Relaxed structures from a DFT study of Re at the Σ5 (310)[001] symmetric tilt grain boundary in fcc Cu

They can include metastable forms and reference structures, such as a clean host or a free molecule. Learned potentials proposed many of the starting structures, and made any amorphous part.

A slab (Cu159Re, net moment 2.8 μB), relaxed in r2SCAN with the first 24 atoms held:
160
Lattice="7.1513 5.6536 0 -7.1513 5.6536 0 0 0 35.08" pbc="T T F"
Cu -0.896 1.426 16.55
Cu -4.472 7.081 16.55
Cu -0.896 7.08 16.55
Cu 2.679 7.08 16.55
Cu -2.684 3.153 16.962
Cu 0.891 3.153 16.962
Cu -2.684 8.807 16.962
Cu 0.891 8.807 16.962
Cu 0.891 0.918 18.105
Cu -4.472 4.739 18.09
Cu -0.896 4.739 18.09
Cu 2.679 4.74 18.09
Cu -2.684 6.572 18.105
Cu 0.891 6.572 18.105
Cu 4.467 6.572 18.105
Cu -0.896 10.393 18.09
Cu -2.684 3.146 19.253
Cu 0.891 3.147 19.253
Cu -2.684 8.8 19.253
Cu 0.891 8.8 19.253
Cu -0.896 1.416 19.671
Cu -4.472 7.071 19.671
Cu -0.896 7.07 19.671
Cu 2.679 7.07 19.671
Cu -4.494 4.85 6.448
Cu -0.866 4.851 6.45
Cu 2.662 4.872 6.483
Cu -0.87 10.525 6.483
Re -2.682 6.577 6.898
Cu 0.908 0.878 6.975
Cu 0.885 6.532 6.976
Cu 4.472 6.514 6.995
Cu -0.888 2.55 7.47
Cu 2.637 2.586 7.464
Cu -0.846 8.239 7.462
Cu 2.681 8.204 7.47
Cu -2.68 4.221 7.973
Cu 0.882 4.241 8.025
Cu 4.472 4.21 7.982
Cu 0.911 9.893 8.024
Cu -4.474 5.982 8.642
Cu -0.887 5.983 8.64
Cu 2.683 5.977 8.625
Cu 6.262 5.976 8.625
Cu 0.885 2.026 9.194
Cu -2.682 7.693 9.205
Cu 0.906 7.68 9.194
Cu 4.473 7.674 9.188
Cu -4.462 3.704 9.745
Cu -0.899 3.707 9.745
Cu 2.68 3.714 9.754
Cu -0.89 9.366 9.753
Cu -6.261 5.392 10.316
Cu -2.682 5.39 10.305
Cu 0.899 5.394 10.316
Cu 4.472 5.385 10.303
Cu -0.896 1.432 10.883
Cu -4.473 7.095 10.888
Cu -0.89 7.093 10.887
Cu 2.688 7.085 10.882
Cu -2.681 3.132 11.45
Cu 0.889 3.136 11.455
Cu -2.681 8.787 11.464
Cu 0.898 8.787 11.454
Cu -4.467 4.828 12.013
Cu -0.896 4.829 12.014
Cu 2.687 4.827 12.021
Cu -0.898 10.48 12.021
Cu 0.894 0.863 12.577
Cu -2.682 6.516 12.575
Cu 0.895 6.516 12.578
Cu 4.47 6.515 12.578
Cu -0.896 2.564 13.144
Cu 2.679 2.564 13.145
Cu -0.892 8.218 13.145
Cu 2.683 8.217 13.144
Cu -2.683 4.261 13.718
Cu 0.891 4.263 13.719
Cu 4.468 4.262 13.727
Cu 0.895 9.916 13.717
Cu -4.47 5.955 14.283
Cu -0.896 5.955 14.283
Cu 2.679 5.954 14.283
Cu 6.257 5.954 14.284
Cu 0.891 1.977 14.824
Cu -2.683 7.631 14.823
Cu 0.893 7.631 14.823
Cu 4.468 7.631 14.825
Cu -4.471 3.718 15.403
Cu -0.897 3.718 15.403
Cu 2.678 3.717 15.405
Cu -0.894 9.371 15.405
Cu -6.259 5.379 16.006
Cu -2.684 5.38 16.006
Cu 0.891 5.379 16.006
Cu 4.468 5.38 16.007
Cu -6.261 5.373 20.2
Cu -2.685 5.373 20.199
Cu 0.891 5.373 20.2
Cu 4.467 5.373 20.2
Cu -4.472 3.713 20.801
Cu -0.897 3.713 20.801
Cu 2.679 3.713 20.801
Cu -0.897 9.367 20.802
Cu 0.892 1.97 21.392
Cu -2.683 7.623 21.393
Cu 0.892 7.624 21.393
Cu 4.468 7.623 21.392
Cu -4.47 5.945 21.932
Cu -0.894 5.944 21.932
Cu 2.682 5.945 21.932
Cu 6.257 5.945 21.932
Cu -2.682 4.256 22.488
Cu 0.894 4.256 22.488
Cu 4.469 4.256 22.489
Cu 0.894 9.909 22.488
Cu -0.894 2.56 23.066
Cu 2.682 2.56 23.066
Cu -0.894 8.214 23.067
Cu 2.682 8.214 23.066
Cu 0.894 0.86 23.637
Cu -2.682 6.513 23.637
Cu 0.893 6.513 23.637
Cu 4.469 6.513 23.637
Cu -4.47 4.822 24.196
Cu -0.895 4.822 24.196
Cu 2.681 4.822 24.195
Cu -0.894 10.476 24.195
Cu -2.682 3.127 24.762
Cu 0.893 3.127 24.762
Cu -2.682 8.781 24.762
Cu 0.893 8.781 24.762
Cu -0.894 1.441 25.332
Cu -4.469 7.095 25.332
Cu -0.894 7.095 25.332
Cu 2.682 7.095 25.332
Cu -6.257 5.412 25.892
Cu -2.682 5.412 25.892
Cu 0.894 5.412 25.892
Cu 4.47 5.412 25.892
Cu -4.468 3.712 26.442
Cu -0.892 3.713 26.442
Cu 2.683 3.713 26.442
Cu -0.892 9.366 26.442
Cu 0.896 1.958 27.067
Cu -2.679 7.612 27.067
Cu 0.896 7.612 27.067
Cu 4.472 7.612 27.067
Cu -4.468 5.945 27.606
Cu -0.893 5.945 27.606
Cu 2.684 5.945 27.606
Cu 6.259 5.945 27.606
Cu -2.679 4.257 28.079
Cu 0.896 4.257 28.079
Cu 4.472 4.256 28.079
Cu 0.896 9.91 28.079
Cu -0.892 2.604 28.581
Cu 2.684 2.604 28.58
Cu -0.892 8.258 28.58
Cu 2.684 8.257 28.581
